Simulation summary

With MACE-MPA-0 (machine-learned potential), we obtain for In2SnGeAs2 (P1) (remark: without LO-TO splitting) a highest zone-center phonon of 182 cm⁻¹.
With SevenNet-l3i5 (machine-learned potential), we obtain for Mg2Cd3Se2Te3 (Imm2) a lowest optical phonon at the zone centre (negative if imaginary) of 29.80 cm⁻¹.